At the r2SCAN+SOC level, F3 H1 Mg2 [Amm2] shows a valence-band spin splitting Δv of 0.00 meV and a spin-orbit-induced spin splitting in the conduction band of 0.00 meV.